First-principles data

With r2SCAN, we obtain for a Zn atom (bonded to 4 O; to 3 O without the defect; 2.86 Å from the defect) at interstitial H (charge +1; as a hydroxyl; nearest metals In at 2.7 Å, In at 2.8 Å, Zn at 2.9 Å, In at 3.2 Å and In at 3.6 Å) in amorphous InGaZnO4 of low density (4.75 g/cm³) (remark: such values missed their lab check; a learned potential made the glass; includes a lasting rearrangement of the glass) a ⁶⁷Zn C_Q of 39.6 MHz and a quadrupolar asymmetry of 0.66.